Compound	Symmetry	Functional	Near-Fermi-level density of states (DOS, window half-width ≈ 0.4 eV) [states/eV per atom]
orthorhombic W$_{2}$HfSnS$_{8}$ (tungsten hafnium tin sulfide)	Pmm2	PBE+D3(BJ)	0.417